Within r2SCAN, hexagonal BaIn3Mg2 (P63/mmc) is found to have an energy width ΔE of the hyperbolic window of 0.00 eV and an absorptive part ε2 of the interband dielectric function averaged from 800 to 2500 nm of 46. Within r2SCAN, orthorhombic Si6VW2 (C222) is found to have an energy width ΔE of the hyperbolic window of 0.16 eV and an absorptive part ε2 of the interband dielectric function averaged from 800 to 2500 nm of 8.9. triclinic Al2Au5Sn2 (P-1) was studied in r2SCAN, where its energy width ΔE of the hyperbolic window equals 0.00 eV and its absorptive part ε2 of the interband dielectric function averaged from 800 to 2500 nm equals 56. Within r2SCAN, Zr4CSb2N (P-3m1) is found to have an energy width ΔE of the hyperbolic window of 0.00 eV and an absorptive part ε2 of the interband dielectric function averaged from 800 to 2500 nm of 33. orthorhombic AgZn14Zr (Amm2) was studied in r2SCAN, where its energy width ΔE of the hyperbolic window equals 0.00 eV and its absorptive part ε2 of the interband dielectric function averaged from 800 to 2500 nm equals 70. orthorhombic CaH9KRe (Pnma) was studied in r2SCAN, where its energy width ΔE of the hyperbolic window equals 0.16 eV and its absorptive part ε2 of the interband dielectric function averaged from 800 to 2500 nm equals 3.8. monoclinic Ba2Rh2Zn3 (C2/m) was studied in r2SCAN, where its energy width ΔE of the hyperbolic window equals 0.00 eV and its absorptive part ε2 of the interband dielectric function averaged from 800 to 2500 nm equals 35. tetragonal AgAs2PdSr (P4/nmm) was studied in r2SCAN, where its energy width ΔE of the hyperbolic window equals 0.00 eV and its absorptive part ε2 of the interband dielectric function averaged from 800 to 2500 nm equals 29. Within r2SCAN, monoclinic HfN6Y5 (C2/m) is found to have an energy width ΔE of the hyperbolic window of 0.00 eV and an absorptive part ε2 of the interband dielectric function averaged from 800 to 2500 nm of 1.6. Within r2SCAN, orthorhombic Mo14NbTa (Cmmm) is found to have an energy width ΔE of the hyperbolic window of 0.00 eV and an absorptive part ε2 of the interband dielectric function averaged from 800 to 2500 nm of 28. Y4Mg3Ni (P4/mmm) was studied in r2SCAN, where its energy width ΔE of the hyperbolic window equals 0.00 eV and its absorptive part ε2 of the interband dielectric function averaged from 800 to 2500 nm equals 28. Within r2SCAN, hexagonal PtTe2Ti6 (P-62m) is found to have an energy width ΔE of the hyperbolic window of 0.00 eV and an absorptive part ε2 of the interband dielectric function averaged from 800 to 2500 nm of 45. Within r2SCAN, hexagonal B6Ta2Y (P6/mmm) is found to have an energy width ΔE of the hyperbolic window of 0.00 eV and an absorptive part ε2 of the interband dielectric function averaged from 800 to 2500 nm of 26. Within r2SCAN+rVV10, tetragonal Ba2Bi5Ge (I4mm) is found to have an energy width ΔE of the hyperbolic window of 0.00 eV and an absorptive part ε2 of the interband dielectric function averaged from 800 to 2500 nm of 32. tetragonal AsGaLaNi2 (P4/nmm) was studied in r2SCAN, where its energy width ΔE of the hyperbolic window equals 0.00 eV and its absorptive part ε2 of the interband dielectric function averaged from 800 to 2500 nm equals 28. Within r2SCAN, hexagonal Al2PtRhTi2 (P-6m2) is found to have an energy width ΔE of the hyperbolic window of 0.00 eV and an absorptive part ε2 of the interband dielectric function averaged from 800 to 2500 nm of 49.